Calculated properties

[HSE06, corrected for spin-orbit coupling] Tl₂O (R3̄m, no. 166): formation energy per atom = -0.4 eV/atom; vs experimental value: formation enthalpy = -42 kcal/mol (298 K)
[PBE0] PdH (Fm3̄m, no. 225): formation energy per atom = -0.1 eV/atom